DFT results

| Crystal | Symmetry | System | expt. | Theory | Remark | Result |
|---|---|---|---|---|---|---|
| monoclinic Sb2STe2 | C2/m | (010) slab, 6.2-Å-thick slab | - | DFT (PBE) | doubtful: the cells may differ in a second way, such as a distortion that only some of them made, so their differences needn't come from the stated change | valence band maximum below the vacuum level 4.8 eV |
| tetragonal GaAlF6 | P4/mmm | neutral Al self-interstitial (Al_i), 32-atom supercell, referenced to the pure elements | - | DFT (PBE) | doubtful: it includes the strain energy of another functional's geometry | ΔE_f 4.1 eV |
| monoclinic AlGaLi2O4 | C2/m | (010) slab, 5.8-Å-thick slab | - | DFT (PBE) | - | valence band maximum below the vacuum level 6.3 eV |
| orthorhombic AlGa3Sb4 | Amm2 | - | - | DFT-LDA | - | calculated bandgap 0.2 eV |
| monoclinic AuCoSb4 | P2/m | - | - | SevenNet-0 (machine-learned potential) | without LO-TO splitting | maximum zone-center phonon frequency (no LO-TO splitting) 203 1/cm |
| rhombohedral Au5Sb | R32 | substitutional Si impurity at the Sb site (SiSb), 1 in every 4 substituted | - | DFT (PBEsol) | doubtful | DOS near E_F (about ±0.4 eV) 0.289 states/eV per atom |
| cubic PtPd3Sc4Sb4 | P-43m | - | - | r2SCAN meta-GGA | - | isotropic aggregate V_S 2.626 km/s; Debye temperature derived from elastic moduli 314.9 K |
| SnSSe | C2/m | sheet, 2 layers | - | PBE+D3(BJ) | - | energy of cleavage 0.3 J/m² |
| trigonal Sn3N4 (tin nitride) | P31c | neutral N-site vacancy (VN) (site 4 of 4), cell size N_atoms = 28 | - | DFT (PBEsol) | - | mean outward displacement of first-shell atoms from the defect site -0.096 Å; largest host-atom relaxation distance 0.117 Å |
| SiSe2 | Ibam | Cl substituting for Se, 25% Cl | undoped SiSe2 (phase not stated): band gap = 2.4 eV | HSE06@PBE | doubtful | calculated max. energy gap near E_F 1.142 eV |
| monoclinic NbTaO5 | P2_1/m | (010) slab, 3.8-Å-thick slab | - | DFT (PBE) | - | EA 3.9 eV |
| zinc-blende gallium arsenide | - | (110) slab, 10.0-Å-thick slab | ionisation energy = 5.49 eV ((110) face, photothreshold) | PBE+D3(BJ) | - | valence band maximum below the vacuum level 4.9 eV |